First-principles data

formula & symmetry & system & method & cubic forces at classical thermal displacements percent of harmonic & four phonon percent of heat carrying phonons scattering & tunnelling percent of conductivity \\
\hline
WCo$_{7}$ & P$\bar{6}$m2 & at T = 600 K & r2SCAN meta-GGA & 22 & 15 & 9 \\